Compound, Space group, System, Theory, Remark, Result
HfSiO4, I41/amd, "Si on Hf's site next to Si on Hf's site, charge -1, spin 1/2, about C1 symmetry, nucleus: Si with 4 O at 1.60 to 1.68 Å, part of the defect, 2.89 Å from the atom with the most spin", r2SCAN on HSE06 geometries, this charge is never the stable one, site spin magnetisation (Voronoi-cell integration) 0.032 electrons
amorphous HfO2 with 6.7 OH/nm², -, "band of the umbrella of CH3 bonded to Si (3 modes per cell) at the reacting site after the step O-H* + SiMe3(NMe2) → O-SiMe3* + HNMe2, cell area 1.2 nm²", DFT (PBEsol), "not checked against measurements; one small patch, and a learned potential made the glass; the product may have lower forms", per-cell infrared absorption intensity for light polarized normal to the surface 34 km/mol